{"formula": "Sr3ZrAl2O9", "sg": "#164", "case": "neutral O monovacancy (next to 1 Al and 1 Zr), 45-atom host supercell, chemical potentials taken from the elemental phases", "xc": "DFT-PBEsol", "formation enthalpy [eV]": 0.18}
{"formula": "In2BiSbTe4", "sg": "#10", "case": "neutral Bi monovacancy, 32-atom host supercell, chemical potentials taken from the elemental phases", "xc": "DFT-HSE06", "remark": "doubtful: it includes the strain energy of another functional's geometry", "formation enthalpy [eV]": 0.55}
{"formula": "NpCuPO", "sg": "P4/nmm", "case": "neutral Np vacancy, 32-atom cell, from the pure elements", "xc": "DFT-r2SCAN", "remark": "doubtful: it includes the strain energy of another functional's geometry", "formation enthalpy [eV]": 5.59}
{"formula": "sodium hexafluorotitanate", "sg": "#162", "case": "neutral interstitial Na, 27-atom host supercell, chemical potentials taken from the elemental phases", "xc": "r2SCAN+D3(BJ)-ATM", "formation enthalpy [eV]": -1.21}